First-principles data

Within PBEsol, a 2D slab of Ca2CuO2Br2 is found to have a vacuum work function of 5.50 eV.